Computed values

LuIr3B2 (lutetium iridium boride) (P6/mmm), non-spin-polarized by DFT (r2SCAN) => formation energy from the elements -0.73 eV per atom
HfTiRh2Sb2 (hafnium titanium rhodium antimonide) (I-42d) by DFT (r2SCAN) => ρ_calc 9.47 g/cc, energy above the convex hull of competing phases 8 meV/atom, energy of cohesion 5.49 eV per atom
CrMoF6 (chromium molybdenum fluoride) (R-3) by DFT (PBE) => maximum local moment m_max 2.26 μ_B, μ_0M_s 0.00 T, energy change from FM to the most stable non-FM ordering -12 meV per magnetic atom
Tl2SnS3 (P-1) by DFT (r2SCAN) => formation energy from the elements -0.50 eV per atom
CsTiBr4 (Cmcm) by r²SCAN+U+rVV10 => cell volume per atom 34.4 Å³/atom
Ti2Te3I (P-3m1) by r²SCAN+rVV10 => ρ_calc 5.88 g/cc, energy above the convex hull of competing phases 44 meV/atom, energy of cohesion 3.96 eV per atom, density of states at the Fermi energy 0.49 per eV per atom
MnSO3 (R-3) by r²SCAN+U fit to orders, Monte Carlo => Néel temperature from energy mapping 30 K
Mn9Pt8B2 (manganese platinum boride) (Cmmm) by DFT (r2SCAN) => cell volume per atom 13.6 Å³/atom